Crystal & Space group & System & Theory & Remark & Result \\
\hline
orthorhombic VPt3 & Pmmn & - & HSEsol & - & near-Fermi-level density of states (DOS, window half-width ≈ 0.2 eV) 0.450 states/eV per atom \\
trigonal NbMo3CN3 & P3m1 & biaxially strained by +2.4% in the (0001) plane & AM05 & - & near-Fermi-level density of states (DOS, window half-width ≈ 0.2 eV) 0.365 states/eV per atom \\
W4Mo3 & I4/mmm & -1% uniaxial strain along [110] & TASK & doubtful & near-Fermi-level density of states (DOS, window half-width ≈ 0.2 eV) 0.417 states/eV per atom \\
orthorhombic ZrVS2 & Pmma & - & r2SCAN & - & near-Fermi-level density of states (DOS, window half-width ≈ 0.2 eV) 0.349 states/eV per atom; spin polarisation in the vicinity of the Fermi level -15.02 %; largest single-site spin moment (m_max) 2.157 μB \\
orthorhombic PbHgSe2 & Amm2 & under 1 GPa pressure & rev-vdW-DF2 & - & near-Fermi-level density of states (DOS, window half-width ≈ 0.2 eV) 0.322 states/eV per atom; average electron speed at the Fermi level 4.064 10⁵ m/s \\
tetragonal V2Fe2PtNi3 & I4mm & in the unit cell of Mn2Fe2PtNi3 & r2SCAN & doubtful: it relaxed to a cell whose proportions differ from the given one's by over 8% & near-Fermi-level density of states (DOS, window half-width ≈ 0.2 eV) 0.900 states/eV per atom; spin polarisation in the vicinity of the Fermi level -0.73 %; Voigt–Reuss–Hill shear modulus 66.63 GPa; Young's modulus (Voigt–Reuss–Hill average) 174.7 GPa; elastic stiffness c11 199.3 GPa; elastic stiffness c12 92.12 GPa \\
hexagonal Ba2Cu2PAs & P-6m2 & - & rSCAN & - & near-Fermi-level density of states (DOS, window half-width ≈ 0.2 eV) 0.107 states/eV per atom \\
cubic CoNi3S4 & P-43m & - & optB88-vdW+SOC & - & near-Fermi-level density of states (DOS, window half-width ≈ 0.2 eV) 0.777 states/eV per atom; largest single-site spin moment (m_max) 0.869 μB; maximum absolute site-resolved orbital moment m_orb 0.006 μB \\